DFT results

the GaIn₂(001) surface (space group I4/mmm, no. 139) (t_film = 6.3 Å) was studied in DFT-PBE, where its WF equals 4.05 eV.

A (001)-oriented film of Al₂Cu₂Pt (~13 Å slab cut parallel to {110} of the tetragonal parent structure, with Ni occupying the outermost Cu sites) was studied in AM05, where its WF equals 3.91 eV.

Within DFT-PBEsol, the (100) surface of ScVSn2 (space group Pmn21) (6.4 Å film) is found to have a WF of 3.77 eV.

the WVTaSi₆(110) surface (space group I4mm, no. 107) (t_film = 9.0 Å) was studied in DFT-PBEsol, where its WF equals 4.27 eV.